compound	symmetry	theory	result
AmAs2Cs2O8	I41/amd, #141	r2SCAN	quadrupole coupling size (As) 14.2 MHz; highest NQR line (As) 8.15 MHz
Cu2GaInTe4	I-42m, #121	r²SCAN+rVV10	quadrupole coupling size (In) 15.7 MHz; highest NQR line (In) 2.62 MHz; field gradient Vzz (Ga) -0.82 ×10²¹ V/m²; field gradient's asymmetry (Ga) 0.00; quadrupole coupling size (Ga) 3.41 MHz; highest NQR line (Ga) 1.70 MHz
AsCuS2	Pna21, #33	r2SCAN	quadrupole coupling size (As) 142 MHz; highest NQR line (As) 72.8 MHz
C15H19CoO	P-1, #2	r²SCAN+rVV10	quadrupole coupling size (O) 10.9 MHz; highest NQR line (O) 3.25 MHz
NbMn2	Fd-3m	r2SCAN	quadrupole coupling size (Mn) 1.61 MHz; highest NQR line (Mn) 0.445 MHz
Mn3Ni	P63/mmc, #194	r2SCAN	quadrupole coupling size (Ni) 17.7 MHz; highest NQR line (Ni) 9.02 MHz
KCaBiCl6	P-31c	r²SCAN+rVV10	quadrupole coupling size (Ca) 0.447 MHz; highest NQR line (Ca) 0.096 MHz; field gradient Vzz (Bi) 2.16 ×10²¹ V/m²; field gradient's asymmetry (Bi) 0.00; quadrupole coupling size (Bi) 22.0 MHz; highest NQR line (Bi) 3.67 MHz
Al10HfRu2	Cmcm, #63	r2SCAN	quadrupole coupling size (Ru) 23.8 MHz; highest NQR line (Ru) 6.84 MHz
La3IrAl3Ge2	P-62m	r2SCAN	quadrupole coupling size (Al) 11.1 MHz; highest NQR line (Al) 3.31 MHz; field gradient Vzz (Ge) -13.9 ×10²¹ V/m²; field gradient's asymmetry (Ge) 0.00; quadrupole coupling size (Ge) 65.8 MHz; highest NQR line (Ge) 11.0 MHz
CsSbTe2	P21/c	r²SCAN+rVV10	quadrupole coupling size (Sb) 213 MHz; highest NQR line (Sb) 58.5 MHz
La6InBi2Te3	C2/m	r²SCAN+rVV10	quadrupole coupling size (Bi) 45.6 MHz; highest NQR line (Bi) 7.59 MHz
AcN4VZn2	I-42m, #121	r2SCAN	quadrupole coupling size (N) 1.72 MHz; highest NQR line (N) 1.56 MHz
Au4Ge2Hf3	P-62m, #189	r2SCAN	quadrupole coupling size (Ge) 34.5 MHz; highest NQR line (Ge) 5.75 MHz
Ba2Cr2CuF14Zn	C2/c, #15	r²SCAN+U	quadrupole coupling size (Cu) 124 MHz; highest NQR line (Cu) 63.7 MHz; field gradient Vzz (Zn) 4.17 ×10²¹ V/m²; field gradient's asymmetry (Zn) 0.61; quadrupole coupling size (Zn) 12.3 MHz; highest NQR line (Zn) 3.47 MHz
NdO7RbTa2	P4/mmm, #123	r2SCAN	quadrupole coupling size (Ta) 1043 MHz; highest NQR line (Ta) 223 MHz
B2Dy2Na2O10Te	P21/c, #14	r2SCAN	quadrupole coupling size (B) 2.63 MHz; highest NQR line (B) 1.35 MHz; field gradient Vzz (Te) 15.3 ×10²¹ V/m²; field gradient's asymmetry (Te) 0.29
BiSc2TeO8	Cmmm	r2SCAN	quadrupole coupling size (Sc) 14.7 MHz; highest NQR line (Sc) 3.06 MHz; field gradient Vzz (Te) 3.09 ×10²¹ V/m²; field gradient's asymmetry (Te) 0.72
CuAl3As2Se2	P-4m2	r2SCAN	quadrupole coupling size (As) 4.81 MHz; highest NQR line (As) 2.68 MHz; field gradient Vzz (Se) -12.2 ×10²¹ V/m²; field gradient's asymmetry (Se) 0.94
LaMgPdZn2	Imm2, #44	r2SCAN	quadrupole coupling size (Mg) 3.71 MHz; highest NQR line (Mg) 1.08 MHz; field gradient Vzz (Pd) -10.8 ×10²¹ V/m²; field gradient's asymmetry (Pd) 0.64; quadrupole coupling size (Pd) 172 MHz; highest NQR line (Pd) 48.3 MHz
Fe5GeB2	I4/mcm	r2SCAN	quadrupole coupling size (B) 0.230 MHz; highest NQR line (B) 0.121 MHz
CoF6GaNa	P-31c, #163	r²SCAN+U	quadrupole coupling size (Co) 98.1 MHz; highest NQR line (Co) 21.0 MHz; field gradient Vzz (Ga) 1.76 ×10²¹ V/m²; field gradient's asymmetry (Ga) 0.00; quadrupole coupling size (Ga) 7.29 MHz; highest NQR line (Ga) 3.65 MHz
LaLiO8W2	P-1, #2	r2SCAN	quadrupole coupling size (La) 35.7 MHz; highest NQR line (La) 7.40 MHz
Ba2CaO6U	P21/c, #14	r2SCAN	quadrupole coupling size (Ca) 0.499 MHz; highest NQR line (Ca) 0.101 MHz; field gradient Vzz (U) -7.94 ×10²¹ V/m²; field gradient's asymmetry (U) 0.91
Y6InAl	P4/mmm	r2SCAN	quadrupole coupling size (Al) 0.673 MHz; highest NQR line (Al) 0.202 MHz